When a Ge dopant on a N site in 2H-aluminum nitride (charge 0, spin 1/2, about C1 symmetry, nucleus: Al with 3 N at 1.85 to 1.89 Å and 1 Ge at 2.27 Å, 2.27 Å from the atom with the most spin) is calculated with DD-PBE0 on HSE06 geometries (remark: the isotropic part lacks core polarization), the ²⁷Al isotropic hyperfine coupling constant is 74.9 MHz and the ²⁷Al dipolar hyperfine coupling b (A<sub>∥</sub> = a<sub>iso</sub> + 2b) is 14.1 MHz.

When an oxygen divacancy in sapphire (alumina) (charge +1, spin 1/2, about Ci symmetry, nucleus: Al with 4 O at 1.85 to 1.97 Å, 3.27 Å from the atom with the most spin, mean of 2 alike) is calculated with r2SCAN on HSE06 geometries (remark: the isotropic part lacks core polarization), the ²⁷Al isotropic hyperfine coupling constant is -106 MHz and the ²⁷Al dipolar hyperfine coupling b (A<sub>∥</sub> = a<sub>iso</sub> + 2b) is 10.8 MHz.